Computed values

Within DFT (PBEsol), the Mn-Fe-Co-Ni compound MnFeCo2Ni4 (#25) (under uniaxial strain of -2% in the [100] direction) is found to have a D(E) averaged from about 0.2 eV below to about 0.2 eV above EF of 1.025 states/eV per atom, a spin polarisation of the electronic states near the Fermi level of -27.42 % and a maximum atom-resolved spin moment of 3.058 μB.
Within DFT-LDA, SbP2 (P21/m) is found to have a D(E) averaged from about 0.2 eV below to about 0.2 eV above EF of 0.385 states/eV per atom.